Computed values

RPBE predicts that HfN (hafnium nitride) (space group Fm$\bar{3}$m) has a lattice parameter along the a axis of 4.573 Å. In the lab, it shows a = 4.5 Å (NaCl type).